r2SCAN+rVV10 run on orthorhombic MnHfSe3 in Ama2 finished: effective electron mass in the a direction = 0.30 mₑ, electron effective mass along the b axis = 2.9 mₑ, electron effective mass along the c axis = 4.7 mₑ
DFT-r2SCAN run on monoclinic K2In2SnO6 in C2/m finished: effective electron mass in the a direction = 0.32 mₑ, electron effective mass along the b axis = 0.32 mₑ, effective electron mass along c* = 0.50 mₑ
r2SCAN+rVV10 run on rhombohedral B3N3Cl6 in R3 finished: in-plane (ab) electron effective mass = 0.63 mₑ, electron effective mass along the c axis = 40 mₑ
r2SCAN+U run on triclinic NiSbF5 in P-1 finished: effective mass of electrons at an angle of 5° to [1−10] = 1.6 mₑ, effective mass of electrons at an angle of 15° to [111] = 6.0 mₑ
r2SCAN+rVV10 run on monoclinic C4H12N14O2 in P21/c finished: electron mass 3° off the a-axis = 8.6 mₑ, conduction-band effective mass at 3° from the normal to the (001) plane = 46 mₑ
r2SCAN+rVV10 run on monoclinic Bi3InSe6 in P21/m finished: electron effective mass along the b axis = 0.20 mₑ, effective mass of electrons at an angle of 12° to [10−1] = 0.39 mₑ, effective mass of electrons at an angle of 12° to [101] = 0.53 mₑ
DFT-r2SCAN run on orthorhombic TaO(PO4) in Pnma finished: electron effective mass along the b axis = 0.36 mₑ, electron effective mass along the c axis = 13 mₑ, effective electron mass in the a direction = 21 mₑ
DFT-r2SCAN run on monoclinic Pb2Cu(BO3)2 in P21/c finished: electron effective mass along the b axis = 3.8 mₑ, electron m* at 8° relative to the c axis = 6.0 mₑ, m_e* at 8° from the (100) plane normal = 22 mₑ
r2SCAN+rVV10 run on monoclinic AsSe2 in C2/m finished: electron effective mass along the b axis = 0.19 mₑ, m_e* at 17° from the (100) plane normal = 0.27 mₑ, electron m* at 17° relative to the c axis = 0.89 mₑ
r2SCAN+rVV10 run on rhombohedral CsAlSbH in R3m finished: in-plane (ab) electron effective mass = 0.31 mₑ, electron effective mass along the c axis = 1.8 mₑ
r2SCAN+U run on monoclinic Li4FeAsO6 in C2 finished: electron effective mass along the b axis = 4.8 mₑ, electron mass 10° off the a-axis = 11 mₑ, conduction-band effective mass at 10° from the normal to the (001) plane = 41 mₑ
r2SCAN+U run on monoclinic W2O2(PO4)(P2O7) in P21/c finished: electron effective mass along the c axis = 2.5 mₑ
DFT-r2SCAN run on hexagonal KZn4SbO7 in P63mc finished: in-plane (ab) electron effective mass = 0.23 mₑ, electron effective mass along the c axis = 0.22 mₑ
DFT-r2SCAN run on monoclinic Ga(SO4)(OH) in C2/c finished: m_e* at 14° from the (100) plane normal = 0.41 mₑ, electron m* at 14° relative to the c axis = 0.46 mₑ, electron effective mass along the b axis = 0.59 mₑ
DFT-r2SCAN run on trigonal KEu(SO4)2 in P-3m1 finished: in-plane (ab) electron effective mass = 5.4 mₑ
r2SCAN+rVV10 run on Cs2PbCd2S4 in C2/m finished: electron mass 4° off the a-axis = 0.39 mₑ, electron effective mass along the b axis = 0.42 mₑ, conduction-band effective mass at 4° from the normal to the (001) plane = 1.9 mₑ